W (bcc) sigma-5 (310)[001] symmetric tilt boundary containing O (energetically preferred site, 0.79 nm² of boundary area per solute atom) was studied in DFT (r2SCAN), where its shortest O-W distance from the solute equals 2.01 Å, its Bader charge of solute O equals -1.28 e and its Voronoi atomic volume of segregated O equals 11.4 Å^3.
Within DFT (r2SCAN), O at the coincidence interface of Cu(111) with W(110) (most stable site, one solute atom per 1.11 nm², matched at 10:8 surface cells, rotated by 5.3°, W strained by -0.3% and -2.3%) (remark: an idealized interface, with no sites tried inside the W) is found to have a shortest O-W distance from the solute of 2.00 Å, a shortest O-Cu distance from the solute of 2.14 Å, a Bader charge of solute O of -1.18 e and a Voronoi atomic volume of segregated O of 11.8 Å^3.